crystal  symmetry  system  method  remark  result
VTaC2  P-6m2  -  MS2  -  density of states within about 0.2 eV of the Fermi level 0.452 states/eV per atom; mean Fermi velocity 4.011 10⁵ m/s
In3CuSn2  Immm  on the lattice of Ag3CuSn2  DFT-r2SCAN  -  density of states within about 0.2 eV of the Fermi level 0.373 states/eV per atom
HfN  P63/mmc, no. 194  -  LAK  -  density of states within about 0.2 eV of the Fermi level 0.245 states/eV per atom
VLaNaO4  I4mm, no. 107  -  DFT (LDA)  -  density of states within about 0.2 eV of the Fermi level 0.501 states/eV per atom; spin polarisation near the Fermi level 83.65 %; largest spin moment on one atom 0.652 μB
ordered Ta0.5Nb0.5Ru3  P4/mmm, no. 123  -0.75% uniaxial strain along [100]  SCAN  -  density of states within about 0.2 eV of the Fermi level 1.111 states/eV per atom
Co2PdFe  I4/mmm, no. 139  +2.4% biaxial strain in the (001) plane  DFT-PBEsol  -  density of states within about 0.2 eV of the Fermi level 1.015 states/eV per atom; mean Fermi velocity 3.171 10⁵ m/s; spin polarisation near the Fermi level -71.23 %; largest spin moment on one atom 2.779 μB; energy relative to the unstrained cell 10.44 meV/atom; mean in-plane stress, positive in tension 5.384 GPa
Ga2CaH2  P-3m1, no. 164  -  DFT-PBEsol  -  density of states within about 0.2 eV of the Fermi level 0.053 states/eV per atom
FePtNi2  Pmm2  -  DFT-PBE  -  density of states within about 0.2 eV of the Fermi level 0.842 states/eV per atom; spin polarisation near the Fermi level -58.21 %; largest spin moment on one atom 3.056 μB
FeRuBi2O6  R3, no. 146  -  DFT-PBE  doubtful: the average over energy may be far from the value at the Fermi level itself, and can even change the other way  density of states within about 0.2 eV of the Fermi level 0.629 states/eV per atom
hcp Ta  P63/mmc, no. 194  -  DFT-r2SCAN  -  density of states within about 0.2 eV of the Fermi level 1.228 states/eV per atom; mean Fermi velocity 4.881 10⁵ m/s; energy relative to the bcc structure 296.9 meV/atom
FeSe  P4/nmm  -  rev-vdW-DF2  not the ground state; doubtful  density of states within about 0.2 eV of the Fermi level 0.766 states/eV per atom; mean Fermi velocity 2.423 10⁵ m/s
PtNi2  P21/m  spins ferromagnetic  DFT-r2SCAN  -  density of states within about 0.2 eV of the Fermi level 0.853 states/eV per atom; spin polarisation near the Fermi level -64.26 %; largest spin moment on one atom 0.933 μB
MoTi  Cmmm, no. 65  -  revPBE  -  density of states within about 0.2 eV of the Fermi level 1.270 states/eV per atom; mean Fermi velocity 4.223 10⁵ m/s
W2ZrN3  I4/mmm, no. 139  -  DFT-PBE  -  density of states within about 0.2 eV of the Fermi level 0.519 states/eV per atom
CeAuSb2  P4/nmm  -  DFT-PBEsol  doubtful  density of states within about 0.2 eV of the Fermi level 1.163 states/eV per atom; spin polarisation near the Fermi level 63.48 %
ZrHf2C2Si  P3m1  -  RPBE+SOC  -  density of states within about 0.2 eV of the Fermi level 0.262 states/eV per atom